[the learned potential PET-MAD (on structures that it relaxed and DFT didn't)] Ca3MgN [P21/m], ion: F, by: interstitial: fluorine interstitial migration energy along the most favorable pathway (machine-learning potential) = 0.20 eV